Computed values

When a surface Ge atom (bonded to 3 Ge, and to F of the adsorbate; 0.4 Å below the adsorbate-free surface's top heavy atom) beside reacted XeF2 (split into Xe (with no bond to the surface) and 2 × F (on Ge)) on bare Ge(100), with buckled dimers (p(2×2)) (coverage 0.78 per nm²) is calculated with PBEsol ΔSCF on r²SCAN+rVV10 geometries (remark: its lab check passed, but had no case like this; a 3p hole stands in for the 3d one; other products may be lower), the Ge 3d5/2 core-level binding energy (CLBE, from the surface's pre-adsorption vacuum level, aligned to one measured peak) is 34.07 eV and the Ge 3d5/2 CLS relative to the substrate component is 0.25 eV. We ran PBEsol ΔSCF on r²SCAN+rVV10 geometries on a Ge atom (in GeH3; bonded to 3 H, and to Si of the surface) of reacted GeH4 (split into GeH3 (on Si) and H (on Si)) on clean Si(100)-p(2×2) with buckled dimers (coverage 0.85 per nm²) (remark: its lab check passed, but had no case like this; a 3p hole stands in for the 3d one; other products may be lower) and found that its Ge 3d5/2 core-level binding energy (CLBE, from the surface's pre-adsorption vacuum level, aligned to one measured peak) is 35.01 eV. When Si0.5Ge0.5(100), with OH on each dimer's Si and H on its Ge, on alternate sides of the row is calculated with PBEsol ΔSCF on r²SCAN+rVV10 geometries (remark: one random arrangement of the alloy; a 3p hole stands in for the 3d one), the interior Ge 3d5/2 XPS peak position (ca. 6 Å deep) on a vacuum-referenced binding-energy scale calibrated with one measured line is 33.37 eV. When a Ge atom (in GeH; bonded to H, and to 3 Ru of the surface) of reacted GeH4 (split into GeH (on Ru) and 3 × H (on Ru)) on bare Ru(0001) (coverage 0.99 per nm²) is calculated with PBEsol ΔSCF on r²SCAN+rVV10 geometries (remark: its lab check passed, but had no case like this; a 3p hole stands in for the 3d one; other products may be lower), the Fermi-referenced Ge 3d5/2 XPS binding energy calibrated to a single measured peak is 28.80 eV. When a Ge atom (in C3H9GeO3; bonded to 3 O, and to Cu of the surface) of reacted Ge(OMe)4 (split into C3H9GeO3 (on Cu) and CH3O (on Cu)) on bare Cu(111) (coverage 1.14 per nm²) is calculated with RPBE ΔSCF on r²SCAN+rVV10 geometries (remark: its lab check passed, but had no case like this; a 3p hole stands in for the 3d one; other products may be lower), the Fermi-referenced Ge 3d5/2 XPS binding energy calibrated to a single measured peak is 30.26 eV. When pristine rutile GeO2(110) is calculated with PBEsol ΔSCF on r²SCAN+rVV10 geometries (remark: its lab check passed, but had no case like this; a 3p hole stands in for the 3d one), the interior Ge 3d5/2 XPS peak position (ca. 6 Å deep) on a vacuum-referenced binding-energy scale calibrated with one measured line is 38.25 eV.